VMn5O8 [C2/m] was studied in r2SCAN meta-GGA, where its magnetization M equals 0.36 μB per atom.